First-principles data

Compound & Symmetry & System & Functional & Workfunction [eV] \\
\hline
GdLa$_{2}$O$_{3}$ & No. 164 & (10-10) surface, 12.2 Å film & HSE06 & 3.06 \\
SrRuSb$_{2}$ & No. 129 & (100) surface, 6.5 Å film & v2-sregTM & 3.56 \\
Cs$_{2}$NbCl$_{4}$I$_{2}$ & No. 139 & (100) surface, 3.9 Å film & HSE06 & 4.40 \\
Mn4Co3Ni & P4/mmm & (110) surface, 8.0 Å film & GGA-PBEsol & 4.79 \\
Co$_{2}$NiAgAl$_{4}$ & No. 65 & (100) surface, 15.1 Å film & BEEF-vdW & 4.20 \\
Li$_{2}$BaMg$_{2}$Si$_{2}$ & No. 166 & (10-10) surface, 6.5 Å film & HSE06 & 3.18 \\
Y$_{2}$ScIn$_{2}$ & No. 127 & (100) surface, 7.8 Å film & BEEF-vdW & 3.53 \\
Hf$_{3}$Si$_{2}$ & No. 127 & (100) surface, 17.4 Å film & LDA & 4.07 \\